DFT results

PET-MAD-S 1.6 (machine-learned potential) gives trigonal Cs1 F6 Rb1 S1 [P3m1, No. 156] (remark: without LO-TO splitting) an ω_max(Γ) of 609 cm-1.
RS-DDH predicts that monoclinic Br1 Ca1 Cl1 [P21/m, No. 11] has a calculated energy gap of 7.53 eV.
r²SCAN gives Ga4Sb3P [P-43m] a mixing enthalpy with respect to F-43m GaP and F-43m GaSb of 53.36 meV per atom.
AM05 gives MgZn4S4Te [R3m] an electron band mass of 0.17 m0.
LDA gives tetragonal ordered Ca0.25Sr0.75S [P4/mmm, No. 123] a softest optical mode frequency at q = 0 (negative if unstable) of 63.64 cm-1, a mean clamped-ion dielectric constant of 5.088, a zero-frequency electronic refractive index (directional average) of 2.256 and a double refraction (n_e − n_o) of 0.002.
PBEsol predicts that tetragonal B1 Ni1 Rh2 Y1 [P4/mmm, No. 123] (+2% [100] uniaxial strain) (remark: without LO-TO splitting) has an ω_max(Γ) of 563 cm-1.
PBEsol predicts that Al4AsSe3 [I4/mmm] has a formation energy per atom of -0.45 eV/atom.
MACE-MPA-0 (machine-learned potential) gives orthorhombic Co2 Ga3 Hg1 Ni2 [Fmmm, No. 69] a transverse acoustic velocity v_T in polycrystalline form of 1.982 km/s and a Debye temperature derived from elastic moduli of 281.5 K.